When a (110) surface slab of AlCuPtMn (≈11 Å thick, Al → In substitution at the outermost Al sites) is calculated with r²SCAN, the work function is 4.4 eV.
When the (11-20) facet of lead sulphide in P63/mmc, No. 194 (film 6.1 angstroms in thickness) is calculated with LDA, the work function is 4.6 eV. As measured, PbS (Fm-3m) has a work function of 4.8 eV.
When the (010) facet of TaMoTiC3 in C2/m, No. 12 (film 13.9 angstroms in thickness) is calculated with MS-PBEl, the work function is 3.9 eV.
When a (100) surface slab of Al3MoTi2 (≈8-Å-thick layer with the outermost Al substituted by Si, indices in the ordered crystal's lattice basis) is calculated with LDA, the work function is 4.0 eV.